- ordered GeSe0.75S0.25 in P-1, Si_i, alloy with an ordered atomic arrangement: DD-RSH-CAM (remark: a lower state may be missing; a further charge may be stable; this method missed its lab check) minimum stable charge state -2 e
- Mg3CdTe4 in P-43m, As on Cd's site, an ordered alloy: DD-RSH-CAM (remark: a charge may not be stable; a further charge may be stable) minimum stable charge state -3 e